First-principles data

Formula	Case	Method	Remark	Result
near-interface Si vacancy in Si2N2O/Si(001)	3.5 Å into Si from interface 1, 4-fold Si-coordinated site	HSE06 hybrid DFT	one site in one model; a nearby site is lower; a lower state of another sort isn't counted; a broken-symmetry spin state; this method missed its lab check	vertical level above valence band of Si (charge -1 to -2) 1.36 eV; relaxation energy after the vertical transition (charge -1 to -2) 0.26 eV; vertical level above valence band of Si (charge -2 to -1) 0.93 eV; relaxation energy after the vertical transition (charge -2 to -1) 0.17 eV; mass-weighted displacement ΔQ between the charge states (-1/-2) 2.2 amu^½ Å
near-interface Si vacancy in SiO2/Si(111)	0.7 Å deep in the Si from interface 2, site with 1 O and 3 Si bonds	HSE06 hybrid DFT	one site in one model; one charge is only metastable; this method missed its lab check; includes rebonding	vertical level above valence band of Si (charge -2 to -1) 1.01 eV; relaxation energy after the vertical transition (charge -2 to -1) 0.34 eV; mass-weighted displacement ΔQ between the charge states (-1/-2) 7.3 amu^½ Å
O vacancy near the interface of Hf0.5Zr0.5O2/SiO2 on the Si(001) substrate	0.2 Å into the Si from interface 4, the lower (001) face of Si against SiO2, at a site bonded to 2 Si	HSE06 hybrid DFT	one site in one model; one charge is only metastable; this method missed its lab check; includes rebonding	vertical level above valence band of Si (charge -1 to 0) 0.21 eV; relaxation energy after the vertical transition (charge -1 to 0) 2.42 eV; mass-weighted displacement ΔQ between the charge states (0/-1) 11.3 amu^½ Å
near-interface Si vacancy in Si4O5N2/Si(001)	0.6 Å deep in the Si from interface 2, site with 2 O and 2 Si bonds	HSE06 hybrid DFT	one site in one model; a metastable level; a nearby site is lower; a lower state of another sort isn't counted; the defect moves or rebonds away from this site; includes a wider rearrangement of the stack; its rebonding leaves an atom further out short of a bond; this method missed its lab check	vertical level above valence band of Si (charge -1 to -2) 1.29 eV; relaxation energy after the vertical transition (charge -1 to -2) 0.30 eV; vertical level above valence band of Si (charge -2 to -1) 0.76 eV; relaxation energy after the vertical transition (charge -2 to -1) 0.23 eV; mass-weighted displacement ΔQ between the charge states (-1/-2) 2.8 amu^½ Å
near-interface V_Si in the HfO2/SiO2/Si(110) gate stack	0.8 Å into the Si from interface 1, the upper (110) face of Si against SiO2, at a site bonded to 1 O + 3 Si	HSE06 hybrid DFT	one site in one model; one charge is only metastable; includes a wider rearrangement of the stack; this method missed its lab check; includes rebonding	vertical level above valence band of Si (charge +1 to 0) 0.66 eV; relaxation energy after the vertical transition (charge +1 to 0) 0.94 eV; mass-weighted displacement ΔQ between the charge states (+1/0) 24.1 amu^½ Å